According to r²SCAN+D3(BJ)+SOC, K in Im-3m has a bulk modulus of 4 GPa. When K (Im-3m) is measured, the bulk modulus is 3.1 GPa (293 K).